Simulation summary

* rock salt GaN, start: r²SCAN: GW (G0W0 from r2SCAN) calculated band-gap energy 2.03 eV [observed: GaN (2H, P63mc): band gap = 3.44 eV (direct)]
* La8BiSc7O24 (space group P-1), (1-10) surface plane: r²SCAN surface energy 1.08 J m⁻²
* L21 Co2FeGa, (110) surface plane: r²SCAN H adsorption energy (r2SCAN) -0.76 eV, ΔE_ads(CH3) at the r²SCAN level 0.21 eV, E_ads(H) − E_ads(CH3) (r²SCAN) -0.97 eV
* Zr5Sb3S (space group P63/mcm): r2SCAN+rVV10 E_f -1.10 eV/atom